Calculated properties

Within r²SCAN, K3Na2TeO6 (C2/m) is found to have a calculated total gap width in the non-metallic spin channel of 3.55 eV.

Ta2AgAl3 (P63/mmc) was studied in r²SCAN, where its unscreened intraband plasma energy equals 2.58 eV, its smallest principal Drude plasma energy ħω_p equals 2.03 eV, its energy of the lowest-lying plasmon equals 18.92 eV, its total solar absorptance of an opaque surface equals 46 %, its visible light transmission (VLT) through a 10 nm film equals 19 % and its width of the energy range where the principal components of Re ε differ in sign equals 0.00 eV.

Within r²SCAN, Ag2Cu(NO3)4 (P-1) is found to have an elastic constant C44 of 10.4 GPa, an elastic constant C55 of 11.4 GPa, an elastic constant C66 of 6.8 GPa, an elastic constant C14 of 1.7 GPa, an elastic constant C15 of -1.9 GPa and an elastic constant C16 of 2.8 GPa.

La3Ni2Sn4 (C2/m) was studied in r²SCAN, where its optical reflectivity R at 450 nm equals 43 %, its optical reflectivity R at 550 nm equals 43 %, its optical reflectivity R at 633 nm equals 44 % and its optical reflectivity R at 650 nm equals 44 %.

La4Pd12Zn (Im-3m) was studied in r²SCAN, where its imaginary part of the interband dielectric function at 3 eV equals 17 and its imaginary part of the interband dielectric function at 5 eV equals 9.8.

Within r²SCAN, Zr6NiP2 (P-62m) is found to have a calculated electronic band gap of 0.00 eV.

Within r²SCAN, La2Ir3PtAl4 (P-4m2) is found to have a reflection dip wavelength λ_dip of 560 nm and a reflectance at the dip of 47 %.

Cs2TlBr5 (Pnma) was studied in r2SCAN+rVV10, where its electron density-of-states effective mass equals 0.60 mₑ, its effective density of states in the conduction band at room temperature equals 1.2e+19 per cm³, its energy separation to the next conduction band equals 0.00 eV, its effective hole mass equals 1.7 mₑ, its hole DOS mass mdh equals 4.9 mₑ and its effective DOS Nv (T = 300 K) equals 2.8e+20 per cm³.